{"compound": "AlGa2Au3", "system": "film, in (001) orientation,, about 10 Å thick ({001} on the underlying tetragonal axes), with Pt for the outermost Au", "method": "r2SCAN-L", "density of states within about 0.2 eV of the Fermi energy [states/eV per atom]": 0.341}
{"compound": "CuIr", "system": "film, in (100) orientation,, about 11 Å thick ({111} on the underlying cubic axes), with Pt for the outermost Cu", "method": "HISS", "density of states within about 0.2 eV of the Fermi energy [states/eV per atom]": 0.604}
{"compound": "Sn2Ca(11-20) surface", "space_group": "R-3m", "system": "8.8 Å film", "method": "DFT-PBEsol", "density of states within about 0.2 eV of the Fermi energy [states/eV per atom]": 0.640}
{"compound": "NbTaCr2C4(11-20) surface", "space_group": "R-3m", "system": "7.7 Å film", "method": "r2SCAN+rVV10", "density of states within about 0.2 eV of the Fermi energy [states/eV per atom]": 0.406, "spin polarization ratio near the Fermi energy [%]": 43.86, "largest single-site spin moment (m_max) [Bohr magnetons]": 2.384}
{"compound": "CuAu3(100) surface", "space_group": "Pmmn", "system": "11.6 Å film", "method": "DFT (r2SCAN)", "remark": "doubtful", "density of states within about 0.2 eV of the Fermi energy [states/eV per atom]": 0.293}
{"compound": "InZr5", "space_group": "Cmmm", "method": "DFT (r2SCAN)", "density of states within about 0.2 eV of the Fermi energy [states/eV per atom]": 1.108}
{"compound": "Cu2ScMg(10-10) surface", "space_group": "P63/mmc", "system": "3.8 Å film", "method": "DFT (r2SCAN)", "density of states within about 0.2 eV of the Fermi energy [states/eV per atom]": 0.693}
{"compound": "Mo6Nb2Ti(001) surface", "space_group": "P-1", "system": "15.1 Å film", "method": "r2SCAN+SOC", "density of states within about 0.2 eV of the Fermi energy [states/eV per atom]": 0.762}
{"compound": "Ni3Sr2", "space_group": "P-3m1", "method": "DFT-PBEsol", "density of states within about 0.2 eV of the Fermi energy [states/eV per atom]": 0.865, "arithmetic mean of the Voigt and Reuss shear moduli [GPa]": 19.00, "E_VRH [GPa]": 49.32, "C11 [GPa]": 127.4, "C12 [GPa]": 41.30, "C13 [GPa]": 7.05}
{"compound": "InFeSc2(110) surface", "space_group": "P4/mmm", "system": "4.5 Å film", "method": "TASK", "density of states within about 0.2 eV of the Fermi energy [states/eV per atom]": 0.827}
{"compound": "CoPt2Cu2", "space_group": "R-3m", "method": "DFT-PBEsol", "density of states within about 0.2 eV of the Fermi energy [states/eV per atom]": 0.787, "spin polarization ratio near the Fermi energy [%]": -52.36, "arithmetic mean of the Voigt and Reuss shear moduli [GPa]": 95.24, "E_VRH [GPa]": 250.1, "C11 [GPa]": 392.6, "C12 [GPa]": 154.3}
{"compound": "ZnAuPdMg(110) surface", "space_group": "F-43m", "system": "8.8 Å film", "method": "DFT (r2SCAN)", "density of states within about 0.2 eV of the Fermi energy [states/eV per atom]": 0.344}
{"compound": "Ge4C", "space_group": "R-3m", "method": "DFT-PBEsol", "density of states within about 0.2 eV of the Fermi energy [states/eV per atom]": 0.087, "arithmetic mean of the Voigt and Reuss shear moduli [GPa]": 51.35, "E_VRH [GPa]": 128.6, "C11 [GPa]": 145.6, "C12 [GPa]": 57.85, "C13 [GPa]": 42.83}
{"compound": "Hf4Se", "space_group": "I-42d", "system": "(100) surface, 8.2 Å film", "method": "optB88-vdW", "density of states within about 0.2 eV of the Fermi energy [states/eV per atom]": 1.178}
{"compound": "Ag3Cu", "space_group": "P4/nmm", "system": "(100) surface, 7.1 Å film", "method": "DFT-PBEsol", "density of states within about 0.2 eV of the Fermi energy [states/eV per atom]": 0.309}
{"compound": "YCa4Se5", "space_group": "I4/mmm", "method": "rev-vdW-DF2", "density of states within about 0.2 eV of the Fermi energy [states/eV per atom]": 0.162}
{"compound": "InVTiC", "space_group": "P63mc", "method": "DFT (r2SCAN)", "density of states within about 0.2 eV of the Fermi energy [states/eV per atom]": 0.599}
{"compound": "NiPdCo4(11-20) surface", "space_group": "P-6m2", "system": "7.6 Å film", "method": "DFT (r2SCAN)", "density of states within about 0.2 eV of the Fermi energy [states/eV per atom]": 0.736, "spin polarization ratio near the Fermi energy [%]": -57.99, "largest single-site spin moment (m_max) [Bohr magnetons]": 2.171}
{"compound": "In6Au12Pd(0001) surface", "space_group": "R-3", "system": "8.0 Å film", "method": "hybrid DFT (HSE06)", "remark": "doubtful", "density of states within about 0.2 eV of the Fermi energy [states/eV per atom]": 0.235}
{"compound": "Ti2Al3", "space_group": "P4/m", "system": "(110) surface, 8.9 Å film", "method": "HSEsol", "density of states within about 0.2 eV of the Fermi energy [states/eV per atom]": 0.547}
{"compound": "GaCrNbC(11-20) surface", "space_group": "P63mc", "system": "6.0 Å film", "method": "DFT (r2SCAN)", "density of states within about 0.2 eV of the Fermi energy [states/eV per atom]": 0.638}
{"compound": "ZrPdIn2", "system": "(001) film, about 10 Å thick (on the ordered crystal's own axes)", "method": "MVS", "density of states within about 0.2 eV of the Fermi energy [states/eV per atom]": 0.584}
{"compound": "Mo5Ti3(010) surface", "space_group": "C2/m", "system": "6.7 Å film", "method": "hybrid DFT (HSE06)", "density of states within about 0.2 eV of the Fermi energy [states/eV per atom]": 0.838}
{"compound": "La2Mg(110) surface", "space_group": "P4/mmm", "system": "10.6 Å film", "method": "r2SCAN+SOC", "density of states within about 0.2 eV of the Fermi energy [states/eV per atom]": 1.298}
{"compound": "Zr3NbPd2", "space_group": "P4/mmm", "method": "hybrid DFT (HSE06)", "density of states within about 0.2 eV of the Fermi energy [states/eV per atom]": 0.856}
{"compound": "Hf2NbMoC4", "space_group": "R3m", "method": "hybrid DFT (HSE06)", "density of states within about 0.2 eV of the Fermi energy [states/eV per atom]": 0.231}
{"compound": "MoHfN2", "space_group": "P-6m2", "method": "DFT-PBEsol", "density of states within about 0.2 eV of the Fermi energy [states/eV per atom]": 0.288, "Fermi velocity averaged over the Fermi surface [10⁵ m/s]": 2.273, "arithmetic mean of the Voigt and Reuss shear moduli [GPa]": 195.6, "E_VRH [GPa]": 485.6, "C11 [GPa]": 549.2, "C12 [GPa]": 180.5}
{"compound": "ZnNi2Sc(110) surface", "space_group": "P4/mmm", "system": "4.4 Å film", "method": "DFT (r2SCAN)", "remark": "doubtful", "density of states within about 0.2 eV of the Fermi energy [states/eV per atom]": 0.520}
{"compound": "Y2SiS", "space_group": "I41/amd", "method": "MS-PBEl", "density of states within about 0.2 eV of the Fermi energy [states/eV per atom]": 0.172}
{"compound": "Ba2CaAu", "space_group": "R3m", "system": "(11-20) surface, 6.7 Å film", "method": "r2SCAN+SOC", "density of states within about 0.2 eV of the Fermi energy [states/eV per atom]": 1.247}
{"compound": "NiTa8(110) surface", "space_group": "I4/mmm", "system": "13.5 Å film", "method": "optB88-vdW", "density of states within about 0.2 eV of the Fermi energy [states/eV per atom]": 1.094}
{"compound": "RuMo8(110) surface", "space_group": "I4/mmm", "system": "13.2 Å film", "method": "HISS", "remark": "doubtful", "density of states within about 0.2 eV of the Fermi energy [states/eV per atom]": 0.653}